Within hybrid DFT (HSE06), HfSnO$_{4}$ [I4$_{1}$/a] (remark: doubtful: the cell and its end members may not have kept one structure) is found to have a mixing enthalpy with respect to P42/nmc HfO$_{2}$ and P42/nmc SnO$_{2}$ of -25.42 meV/atom. Within DFT (r2SCAN), Ga$_{2}$Al$_{2}$P$_{3}$Sb [R3m] (constrained to the Ga$_{2}$Al$_{2}$P$_{3}$As lattice) is found to have an average nearest-neighbor distance of 2.347 angstrom and an average nearest-neighbor distance at the 4-coordinate Sb site of 2.519 angstrom. CuGe$_{4}$SSe$_{4}$ [R3m] was studied in DFT (LDA), where its mean density of states in a window of roughly ±0.2 eV centred on E$_{F}$ equals 0.341 states/eV per atom. Rb$_{3}$Ag$_{3}$Sb$_{2}$ [R$\bar{3}$m] was studied in DFT-PBEsol, where its theoretical electronic band gap equals 1.20 eV.